Computed values

| crystal | symmetry | theory | remark | result |
|---|---|---|---|---|
| bismuth rhodium telluride (BiRhTe) | P2₁3 | r2SCAN+rVV10 | - | ΔH_f -0.44 eV per atom |
| ZrFeIr2Pt2 | I4/mmm | DFT (r2SCAN) | - | atomic volume 15.1 Å³/atom |
| LiFeSi₂O₆ | P2₁ | r2SCAN+U | - | ΔH_f -2.56 eV per atom |
| Mn2NbO3F3 | P21 | r2SCAN+U | - | density ρ 4.45 g/cm^3; E_hull (compound itself excluded from the hull) 43 meV/atom |
| Cs₂P₄O₁₁ | C2 | the Bethe-Salpeter equation (on r2SCAN's bands) | - | BSE binding energy of the lowest singlet exciton 1.392 eV; E(first bright exciton) − E(S_1) 504 meV; total oscillator strength of the first bright excitonic transition 0.94 per nm³; oscillator strength of the first bright exciton along its strongest polarization direction 2.8 per nm³; singlet–triplet energy gap ΔE_ST 251.5 meV |
| Pd₅O₂F₆ | P-42m | DFT (r2SCAN) | the magnetic order is undecided | net magnetic moment μ 0.04 μB/atom |
| rubidium silver copper oxide (Rb₃Ag₂Cu₂O₈) | P-1 | DFT (r2SCAN) | - | atomic volume 17.4 Å³/atom |
| Hg4SF2 | Fmm2 | r2SCAN+D4 | - | density ρ 9.88 g/cm^3 |
| monoclinic sodium cobalt silicate | - | r2SCAN+rVV10 | - | atomic volume 12.4 Å³/atom |
| barium strontium iron oxide (BaSr₃Fe₄O₁₁) | Cmmm | r2SCAN+U | - | maximum local moment m_max 3.84 Bohr magnetons; saturation magnetization 0.00 T; energy advantage of parallel spin alignment over the best alternative arrangement -117 meV per magnetic atom |
| OsGa2 | Fddd | DFT (r2SCAN) | - | density ρ 12.91 g/cm^3; crystal binding energy relative to isolated atoms 4.80 eV per atom |
| Sm-Cd compound SmCd₃ | P6₃/mmc | DFT (r2SCAN) | - | density ρ 8.31 g/cm^3; E_hull (compound itself excluded from the hull) 63 meV/atom; DOS at E_F 0.83 per eV per atom |
| Cs3RbSn4 | Cc | DFT (r2SCAN) | - | ΔH_f -0.40 eV per atom |
| AgAl3S5 | P3m1 | r2SCANh | - | density ρ 3.16 g/cm^3; E_hull (compound itself excluded from the hull) 125 meV/atom |
| SrEuSiO₄ | P-3m1 | r2SCAN+rVV10 | - | atomic volume 14.5 Å³/atom |
| LiSrAs | P-62m | an optimally tuned hybrid with spin-orbit coupling | - | calculated E_g 2.19 eV |